Simulation summary

HSE06 gives cubic potassium hexachlorostannate(IV) (Fm-3m) a computed smallest direct gap of 3.72 eV.
HSE06 predicts that germanium(II) fluoride (GeF2) (P2_12_12_1) has a computed smallest direct gap of 5.56 eV.
r2SCAN gives K3CaH5 (P4/mbm) a total magnetic moment per atom of 0.0 μB per atom.
r2SCAN predicts that Ge: germanium with 1 B, 1 Sn and 2 H added, and 3 Ge removed, in charge state −1, structure 364c63 has an energy difference ΔE with respect to the starting configuration of -2.14 eV.
r2SCAN gives NdCuSi (P6_3/mmc) (remark: 4f levels left out) a computed band gap of 0.0 eV.
HSE06+D3 predicts that TlCuI2 (I4/mcm) has a computed smallest direct gap of 1.39 eV, a volumetric mass density of 7.37 g cm⁻³ and an E_compound − E_competing phases of 15 meV atom⁻¹.
r2SCAN+rVV10 predicts that Ce2N2Te (C2/m) (anion: N) has a hydrolysis energy (forming NH3) of -1.77 eV per H₂O.
r2SCAN gives Y3AlO6 (Cmc21) an energy gain upon hole self-trapping of 0.62 eV and a single-particle level of the hole polaron measured from the VBM of 1.93 eV.
PBE predicts that ThAs2 (P4/nmm) has a computed band gap of 0.0 eV.
r2SCAN gives Co4P6N12S (I-43m) a volumetric mass density of 3.78 g cm⁻³, an E_compound − E_competing phases of -139 meV atom⁻¹ and a cohesive energy of 4.83 eV atom⁻¹.
VASP (PBEsol with hybrid band edges) gives GaP–AlP alloy (40% AlP) doped with Be to 10^19.3 cm⁻³, grown at 1000 °C, anion share 0.9 and a hydrogen partial pressure of 10^−1 bar, with a post-growth anneal at 550 °C a log₁₀(p/cm⁻³) of 18.42, a common logarithm of the compensating charge per cubic centimetre of 19.21 and a supersaturation in energy terms of 0.177 eV.
band alignment in G0W0 (on r2SCAN's bands) predicts that the (111) surface plane of mercury(II) tungstate (HgWO4) (C2/c) has an E_vac − E_VBM at the G0W0 level of 8.51 eV and a depth of the G0W0 conduction band minimum below the vacuum level at the most stable surface of 4.47 eV.